TaCuSi in Pnma by r2SCAN => mean imaginary part of the interband dielectric function from 800 to 2500 nm 39
Au4Pd2Sr in I4/mmm, No. 139 by r2SCAN => Drude plasma energy ħΩ_p 3.85 eV, Fermi velocity vF (rms) 5.68 ×10⁵ m/s, ρλ 20.6 ×10⁻¹⁶ Ω m², minimum plasma frequency 3.09 eV, maximum Drude plasma frequency 4.18 eV, ρλ product along the best axis 17.6 ×10⁻¹⁶ Ω m²